Calculated properties

[RPBE on r2SCAN geometries] bare silicon (100) with p(2×2) dimer buckling, one impact of a neutral 25 eV Cl atom, perpendicular incidence, nominal impact point 0.1 Å from the topmost Si, incidence axis 0.10 Å from Si in the top layer and 1.82 Å from Si 1.4 Å below that layer, Ts = 0 K (remark: not checked against measurements; one trajectory, not a mean): lasting energy change (of the relaxed slab holding the Cl and whatever left it, at rest, over the untouched slab and the free projectile) = 3.19 eV
[DFT-r2SCAN] fluorinated m-HfO2(-111) (18.3 F/nm²), one impact of a neutral 15 eV Ar atom, incident along the normal, aimed at a point 0.1 Å from the highest atom, which is F, on a line that passes 0.08 Å from F 1.8 Å above the top and 0.69 Å from Hf at the top, slab at 0 K (remark: not checked against measurements; one trajectory, not a mean): energy of the relaxed post-impact slab and all outgoing species at rest, relative to the initial slab plus the isolated projectile = 1.35 eV